single Re atom on S-deficient freestanding monolayer 1H-NbS2, one S atom removed from the top surface
functional: RPBE on rev-vdW-DF2 geometries
remark: not checked against measurements
E_b for penetration through the sheet, from the most stable site: 1.73 eV

one V atom on suspended single-layer h-BN with a 21.8° tilt GB made of 5-7 rings, N-N bonded
functional: HSE06+rVV10 on r2SCAN+rVV10 geometries
remark: not checked against measurements
E_b for penetration through the sheet, from the most stable site: 2.72 eV